Calculations on an O atom (bonded to 4 Ga; to 3 Ga without the defect; 3.13 Å from the defect) at an O vacancy holding two H (charge 0; as two H on metals; the missing O was bonded to 3 Ga; nearest metals Ga at 1.8 Å, Ga at 1.8 Å, Ga at 2.5 Å, Ga at 3.1 Å and Ga at 3.5 Å) in amorphous form of Ga2O3 with LAK on r2SCAN geometries (remark: such values missed their lab check; a learned potential made the glass; the sign means little, as η is near 1) yield a C_Q(¹⁷O) of -2.20 MHz. With r2SCAN-D4//ωB97X-D3(BJ), we obtain for the gas-phase ion-pair formation e⁻ + GaCl2(OiPr) → GaCl(OiPr)⁺ + Cl⁻ + e⁻ (remark: not checked against measurements) a 0 K thermochemical threshold energy of 8.09 eV. Calculations on the reaction Rh(cyclo[CCH2CH2CHCHCH2CH2CH])(EtCp)* → Rh(EtCp)* + cyclo[CCH2CH2CHCHCH2CH2CH]* on Rh(211) with optB88-vdW//rev-vdW-DF2 (remark: the same calculation in rev-vdW-DF2 missed its lab check; the saddle is mainly another motion than the bond's breaking) yield a transition-state energy relative to the adsorbed reactant of 0.41 eV. With r2SCAN+rVV10, we obtain for the reaction Si-N + HF → Si-F + H-N of one molecule with one Si-N bond in hydrogenated amorphous SiCN with 21 atomic percent hydrogen (simulated as Si46N32C26H28) (at one 1.79 Å bond picked as typical, with the attacked Si bonded to 3 N and 1 C, and the leaving N to 3 Si at angles of 116° and 120° to the bond) (remark: the glass is a bond-switching model; this glass's gap and easiest reactions may be those of defects; the attacked bond doesn't fully break; a higher saddle may lie on the way) a ΔE_ZPE at the TS (vs. free gas + empty glass) of 0.06 eV.